According to LDA, C_i in ZrNi4Ge2 [P42/mnm] has a binding energy of a single interstitial C atom of -1.64 eV, a relaxation volume Ω_rel of an interstitial carbon atom of 8.1 Å3 and a change in total magnetization of the cell upon insertion of one C atom of 0.00 μ_B.
According to r²SCAN+rVV10, the (001) Lu5Ag2Sb surface [I4/mcm] has a work function of 3.8 eV.
At the GGA-PBEsol level, interstitial O in Hf5Ge3B [P63/mcm] shows a binding energy of a single interstitial O atom of 2.03 eV, a relaxation volume Ω_rel of an interstitial oxygen atom of 10.6 Å3 and a change in total magnetization of the cell upon insertion of one O atom of 0.00 μ_B.
At the the study of a defect (r²SCAN, against HSE06's band edges) level, H_i in Li13GaNb14O28 [P-3] shows an E_f(defect) at E_F = (E_V + E_C)/2 for the most favorable chemical potentials of 2.42 eV.
At the r²SCAN level, Sc3ThZrCN4 [P21/m] shows a magnetic moment of 0.0 μB per atom.
At the r²SCAN level, TlTi2TaS6 [P-31m] shows a density of 4.63 g/cm3, an energy above the convex hull of competing phases of 24 meV/atom, a cohesion energy of 5.04 eV per atom and a DOS at E_F of 0.43 per eV per atom.
According to r²SCAN+D4, Sc4Se3SCl4 [P21/m] has an elastic shear modulus of 19 GPa and an E-modulus of 47 GPa.
At the r²SCAN+rVV10 level, FeIn15P16 [I-43m] shows an atomic volume of 25 Å^3/atom.
At the r²SCAN level, the (111) surface of IrO2 [Pa-3] shows a DFT-r2SCAN adsorption energy of atomic hydrogen of -1.07 eV, a *CO adsorption energy ΔE from r2SCAN of -2.13 eV and a r2SCAN adsorption energy of H relative to that of CO of 1.05 eV.
At the r²SCAN level, H_i in SrAl12O19 [P63/mmc] shows a binding energy of a single interstitial H atom of -3.40 eV, a relaxation volume Ω_rel of an interstitial hydrogen atom of 6.0 Å3 and a change in total magnetization of the cell upon insertion of one H atom of 1 μ_B.
At the r²SCAN level, Ta2IrAl3 [R-3m] shows an atomic volume of 15 Å^3/atom.
According to r²SCAN, HfZr2WC4 [R-3m] has a density of 10.20 g/cm3, an energy above the convex hull of competing phases of 18 meV/atom, a cohesion energy of 7.82 eV per atom and a DOS at E_F of 0.06 per eV per atom.
At the r²SCAN+rVV10 level, the (011) B2SO6 surface [P21/c] shows an ionisation energy of 8.5 eV.
According to HSE, Al8Sb2Te9 [P21] has a calculated minimum direct band gap of 1.98 eV and a calculated electronic band gap E_g with SOC included of 1.65 eV.
At the r²SCAN level, CsNdS2 [P63/mmc] shows an enthalpy of formation of -2.1 eV per atom.
According to r²SCAN+rVV10, the (110) surface of β-SeO2 [Pmc21] has an ionisation energy of 7.8 eV.
At the r²SCAN+rVV10 level, Hf15N16 [P-3m1] shows an enthalpy of formation of -2.0 eV per atom.
According to r²SCAN+U, Ca7LaCr7SiO32 [I222] (remark: the magnetic order is undecided) has a maximum local magnetic moment of 0.20 μ_B, a magnetization of 0.02 T and a magnetic energy difference ΔE = E_other − E_FM (lowest-energy other order) of 0.0 meV per magnetic atom.
At the r²SCAN level, the (021) Cu11Au7Si2 surface [C2] shows an E_surf of 1.2 J/m².
According to r²SCAN, Sc4TaN4 [P3m1] (remark: the magnetic order is undecided) has a magnetic moment of 0.1 μB per atom.
At the r²SCAN level, the (102) HfNTe surface [P4/nmm] (remark: perhaps lowered by a distortion) shows an E_surf of 0.2 J/m².
According to HSE, Ba2TiGeO6 [Fm-3m] has an atomic volume of 12 Å^3/atom.
As measured, GeS (Pnma) has a band gap of 1.65 eV. At the DD-r²SCANH with spin-orbit coupling level, α-GeS shows a calculated band-gap energy of 1.1 eV.
At the r²SCAN level, the (101) CoPt2 surface [I4/mmm] shows a work function of 4.9 eV.